Zn₃Al₂Si₃N₈ in Pm, C_N (site 6 of 8), 1 in 16
functional: DFT (r2SCAN)
lattice parameter a: 5.409 angstrom
cell parameter along the b axis: 3.103 angstrom
lattice constant c: 10.14 angstrom
average distance from the impurity site to the 3 nearest atoms: 1.873 angstrom
change in average atomic volume: 0.154 %